{"formula": "Li2GeSe3", "sg": "Cc", "xc": "GGA-PBE", "mass per unit volume [g/cc]": 3.663, "mean NN distance [angstrom]": 2.422, "lattice parameter along the a axis [angstrom]": 6.980, "lattice parameter b [angstrom]": 12.66, "c [angstrom]": 6.855, "conventional unit cell angle β [°]": 104.5}
{"formula": "Cu2NI", "sg": "I-4m2", "xc": "LDA", "lattice parameter along the a axis [angstrom]": 3.541, "c [angstrom]": 11.95}